Calculated properties

We ran DFT (PBEsol) on H atoms randomly occupying interstitial sites in cubic CoSi [#198] (6.2 per 100 lattice sites) and found that its root mean square deviation (RMSD) of atomic positions from the lattice sites is 0.04 Å, its largest principal strain against the perfect crystal at equal volume (in any cell, uncertain by up to 2 points) is 0.0 %, its average number of Co neighbors per interstitial atom is 3 and its average number of Si neighbors per interstitial atom is 1.2.
We ran PBEsol ΔSCF on r2SCAN+rVV10 geometries on an F atom (in C5HF6O2; bonded to C, and to Hf of the surface) of reacted hexafluoroacetylacetone (enol) (split into C5HF6O2 (on Hf) and H (on O)) on pristine (1̄11) facet of m-HfO₂ (coverage 0.76 per nm²) (remark: its lab check passed, but had no case like this; other products may be lower) and found that its F 1s core-level binding energy (CLBE, from the surface's pre-adsorption vacuum level, aligned to one measured peak) is 693.64 eV.
We ran PBE0-D3(BJ)//ωB97X-D3(BJ) on gaseous SeO (name: selenium monoxide) (remark: the singlet is spin-contaminated, so the true gap is probably about twice this) and found that its triplet-to-singlet electronic energy change is 0.31 eV.
We ran DFT (r2SCAN) on a Ga atom (neighbours O at 1.88, 1.90 and 1.92 Å; H at 1.71 Å; nearest metal Ga at 3.10 Å; 1.71 Å from the defect) at an O vacancy holding one H (charge 0; as H on metal; the missing O was bonded to 3 Ga; nearest metals Ga at 1.8 Å, Ga at 1.8 Å, Ga at 1.9 Å, Ga at 3.1 Å and Ga at 3.7 Å) in amorphous Ga₂O₃ (a-Ga₂O₃) (remark: a learned potential made the glass; this form is never the stable one in HSE06) and found that its Ns↑ − Ns↓ in the atom's PAW sphere is 0.013 electrons, its p-electron spin moment of the atom within its PAW sphere is 0.022 electrons and its d-orbital spin population in the atom's PAW sphere is 0.010 electrons.
When the reaction Mg(C5H5)2(g) → MgC5H5* + C5H5* (dissociative adsorption; MgC5H5 goes to the Ga atom and C5H5 to the P atom) at two top atoms that surface each other across a trough (bare Ga and bare P) on bare GaP(110) (1.25 nm² cell) is calculated with r2SCAN+rVV10, the ZPE shift of the initial-state adsorption energy (before reaction) is 0.01 eV and the ZPE correction to the reaction energy, separated reactants → product is 0.03 eV.
We ran r2SCAN + Landauer transport on aluminum in place of nickel at an asymmetric 52.2° Σ75 (3 4̄ 0)/(2 1̄1 10) grain boundary in NiAl with the CsCl structure (lowest arrangement found, 6.5 antisite atoms per nm²) (remark: this method missed its lab check on pure metals' clean boundaries; may depend on the cell's size; may not be converged) and found that its AR is 0.978 fΩ m², its average probability that an electron coming from the (3 4̄ 0) grain is reflected is 50.0 %, its average probability that an electron coming from the (2 1̄1 10) grain is reflected is 50.4 % and its G/A (Landauer) is 0.5131 ×10¹⁵ S/m².
We ran DFT (r2SCAN) on a self-supporting film (orientation (110), thickness 0.23 nm) of tetragonal MoSi₂ [#139] (1 atomic layer, 300 K, current along [1-10]) (remark: not checked against measurements; magnetic here, unlike the bulk, perhaps spuriously) and found that its width-normalized ballistic conductance at ΔEF = -0.2 eV is 4.47 G₀/nm, its width-normalized ballistic conductance at ΔEF = -0.1 eV is 4.61 G₀/nm, its width-normalized ballistic conductance at ΔEF = +0.1 eV is 5.13 G₀/nm and its width-normalized ballistic conductance at ΔEF = +0.2 eV is 4.89 G₀/nm.
We ran transition-state theory on PBE0-D3(BJ) on r2SCAN+rVV10 geometries on one H2O molecule in hydrogenated amorphous carbon (a-C:H) with 36% H (modelled as C96H54) (remark: not checked against measurements; the glass is a bond-switching model; for the intact gas, which may also react with the glass; uncertain by an order of magnitude or more; a real film may be far more permeable) and found that its log₁₀[P/(mol m⁻¹ s⁻¹ Pa⁻¹)] for the dilute gas at 200 °C, 5-cell median is -26.4 and its log₁₀[P/(mol m⁻¹ s⁻¹ Pa⁻¹)] for the dilute gas at 400 °C, 5-cell median is -23.0.
We ran r2SCAN on HSE06 geometries on B_Si in tetragonal HfSiO₄ [#141] (charge 0, spin 1/2, about Cs symmetry, nucleus: Hf with 8 O at 2.11 to 2.33 Å, 3.94 Å from the atom with the most spin) and found that its spin density integrated over the atom's Voronoi cell is -0.002 electrons.
When a hydroxyl's O at interstitial H (charge +1) in amorphous In-Ga oxide (In:Ga = 1:1) is calculated with r2SCAN with half a core hole (remark: such values missed their lab check; a learned potential made the glass; some sites include a lasting rearrangement of the glass), the site-averaged O K-edge XANES onset energy (16 sites, 0.25 Mb cross-section criterion, 1 eV broadening, energy scale aligned with the measured ZnO peak) is 533.37 eV, the lowest O K-edge XAS onset energy among 16 sites (at a cross section of 0.25 Mb, broadened by 1 eV, aligned to the experimental ZnO peak) is 532.71 eV, the photon energy at which the O K-edge absorption cross-section rises to 0.25 Mb (highest of 16 sites, 1 eV broadening, calibrated on the experimental ZnO peak) is 534.33 eV, the 1σ dispersion in the onset position of the oxygen K absorption edge over 16 sites is 0.49 eV, the O K-edge onset for O bonded to 2 In (σ = 0.25 Mb, 1 eV broadening, calibrated to expt. ZnO peak, avg. of 3 sites) is 532.98 eV and the O K-edge absorption onset averaged over the 5 sites bonded to 2 In and 1 Ga (0.25 Mb threshold, 1 eV broadening, calibrated to the measured ZnO peak) is 533.85 eV.
When a single gas-phase pair of neutral Ne and Xe atoms (lowest electronic state found, the interaction energy over the bare nuclei's repulsion) is calculated with scalar-relativistic r2SCAN (remark: this method missed its lab check on noble gases' repulsion below 80 eV), the Coulomb screening factor for atoms 1.1 Å apart is 0.00884, the Coulomb screening factor for atoms 1.2 Å apart is 0.00652, the Coulomb screening factor for atoms 1.3 Å apart is 0.00496, the Coulomb screening factor for atoms 1.4 Å apart is 0.00386, the Coulomb screening factor for atoms 1.5 Å apart is 0.00304 and the Coulomb screening factor for atoms 1.6 Å apart is 0.00241.
We ran r2SCAN-D4//ωB97X-D3(BJ) on the gas-phase dissociation SnCp(OH) → Sn(OH) + Cp (remark: not checked against measurements) and found that its BDE at 0 K is 2.61 eV.
We ran r2SCAN+rVV10 on CO on N's site in free-standing monolayer h-BN (remark: depends on the cell's size; a lower bound, as the guest's own compounds aren't counted; not checked against measurements) and found that its neutral formation energy, B-rich, with C from graphite and O from O₂ gas is 0.45 eV and its neutral formation energy, N-rich, with C from graphite and O from O₂ gas is 3.14 eV.
We ran r2SCAN (VASP) on silicon replacing ruthenium at the intrinsic stacking fault on the (111) plane in cubic Ru [#225] and found that its Bader charge on Si at the site closest to the fault plane is 0.3 e, its minimum Si–Ru separation for the site nearest the fault plane is 2.657 Å, its distance of the Si atom from its nominal position when occupying the site nearest the fault plane is 0.05 Å, its Bader charge of Si far from the fault is 0.3 e, its shortest Si–Ru bond length far from the fault is 2.694 Å and its off-center displacement of Si far from the fault is 0.00 Å.
When the reaction MoH2(EtCp)2(g) + 14 HCOOH(g) → Mo(s) + 28 CO(g) + 24 H2(g) is calculated with CCSD(T) with measured sublimation enthalpies, the enthalpy of reaction at 298 K is 20.55 eV.
When the aqueous cleavage of the Si-O bond of Si(OH)2-O in the ring Si(OH)2O(SiH2O)3 (a cluster model of SiO2) by acid hydrolysis with H3O⁺ (3 further explicit waters, etchant at 1 mol/L, associative path) is calculated with B3LYP-D4/C-PCM (remark: this method missed its lab check; probably too high, as the hydronium must stay beside the bond), the Gibbs free energy increase at 25 °C between the two points that define the ωB97M-V barrier is 96.8 kJ/mol.